Computed values

At the rev-vdW-DF2 level, CH3CH(CH3)OH* decomposition to CH3CH(CH3)O* + H* over Ru(0001) in the presence of coadsorbed ethylcyclopentadienyl (EtCp) at 1.9 nm⁻² (1.59 nm² cell) (remark: this method missed its lab check on clean surfaces' barriers; any barrier to entering the layer is left out) shows an ETS − E(gas-phase reactant) of -0.29 eV.
At the rev-vdW-DF2 level, the reaction O2* → 2 O* on Ir(111) precovered with 1.9 (MeCp) per nm² (1.61 nm² cell) (remark: this method missed its lab check on clean surfaces' barriers; any barrier to entering the layer is left out) shows an ETS − E(gas-phase reactant) of -1.67 eV.
At the RPBE//rev-vdW-DF2 level, NH3* → NH2* + H* on ethylbenzene-precovered Mo(110) (1.1 molecules/nm²) (1.75 nm² cell, PhEt: ethylbenzene) (remark: any barrier to entering the layer is left out) shows an ETS − E(gas-phase reactant) of 0.35 eV.
According to rev-vdW-DF2, the surface reaction Al(CH3)3(a) → Al(CH3)2(a) + CH3(a) on Al-terminated θ-CuAl2(001) with a pre-existing CH3 adlayer of density 4.1 nm⁻² (1.46 nm² cell) (remark: this method missed its lab check on clean surfaces' barriers; the saddle has no imaginary mode on a rigid slab; the surface itself rearranges) has an ETS − E(gas-phase reactant) of -0.71 eV and a transition-state energy relative to that on the clean surface, both referenced to the gas phase of 0.11 eV.
According to RPBE//rev-vdW-DF2, the reaction C6H6* → cyclo[CCHCHCHCHCH]* + H* on Si-terminated tetragonal MoSi2(112) precovered with 16.9 Si per nm² (1.24 nm² cell) (remark: the layer has a lower arrangement that the search missed; the surface itself rearranges; counts from the reactant's rearranged layer; the top may be too high, as its layer is in a higher form than the reactant's) has an ETS − E(gas-phase reactant) of 2.19 eV and a transition-state energy relative to that on the clean surface, both referenced to the gas phase of 1.08 eV.
According to optB88-vdW//rev-vdW-DF2, the reaction Ti(N(CH3)2)2Cl2* → Ti(N(CH3)2)Cl2* + N(CH3)2* on Si-terminated C54-TiSi2(111) precovered with 17.6 Si per nm² (1.36 nm² cell) (remark: the same calculation in rev-vdW-DF2 missed its lab check on clean surfaces' barriers; the layer has a lower arrangement that the search missed; the saddle has no imaginary mode on a rigid slab; counts from the reactant's rearranged layer; the search may have missed a lower arrangement of the layer; DFT didn't follow the whole path) has an ETS − E(gas-phase reactant) of -0.90 eV.
At the rev-vdW-DF2 level, C2H2* → 2 CH* on I-precovered Rh(111) (4.0 I/nm²) (1.01 nm² cell) (remark: this method missed its lab check on clean surfaces' barriers; any barrier to entering the layer is left out; only an estimate, as no saddle converged) shows an ETS − E(gas-phase reactant) of -1.74 eV.
At the RPBE//rev-vdW-DF2 level, the reaction Si(CH3)3(N(C(CH3)(NCH3))(CH3))* → Si(CH3)2(N(C(CH3)(NCH3))(CH3))* + CH3* on Cu(111) shows an ETS − E(gas-phase reactant) of 2.92 eV.
At the RPBE//rev-vdW-DF2 level, the reaction Ti(CH3)2Cp2* → Ti(cyclo[CCHCHCHCH])(CH3)2(Cp)* + H* on Al-terminated Al3Ti(110) precovered with 2.7 CH3CH(CH2)CH3 per nm² (1.87 nm² cell) (remark: the barrier may be too high, as the path starts above the reactants' lowest state) shows an ETS − E(gas-phase reactant) of 3.07 eV.
According to RPBE//rev-vdW-DF2, Cl loss from SiCl3N(C(CH3)(NCH(CH3)2))(CH(CH3)2)* to give SiCl2N(C(CH3)(NCH(CH3)2))(CH(CH3)2)* + Cl* on CoSi(100) (Co/Si-terminated) has an ETS − E(gas-phase reactant) of 1.74 eV.
According to r2SCAN+rVV10//rev-vdW-DF2, the surface dissociation step AlHI2* + * → AlHI* + I* on Al/Co-terminated CoAl(110) (remark: the same calculation in rev-vdW-DF2 missed its lab check; the barrier may be too low, as DFT didn't follow the whole path; the slab's lower magnetic state isn't used) has an ETS − E(gas-phase reactant) of -3.58 eV.
According to RPBE//rev-vdW-DF2, the surface dissociation step SiFI3* + * → SiI3* + F* on Ni/Si-terminated NiSi(111) (remark: the path may rise further; only an estimate, as no saddle converged; further bonds break past the saddle) has an ETS − E(gas-phase reactant) of 0.84 eV.
According to RPBE//rev-vdW-DF2, loss of one Cl atom from adsorbed SiCl3N(CH3)2 to the surface, forming SiCl2N(CH3)2* and Cl*, on Si-terminated WSi2(112) in the tetragonal phase has an ETS − E(gas-phase reactant) of 1.17 eV.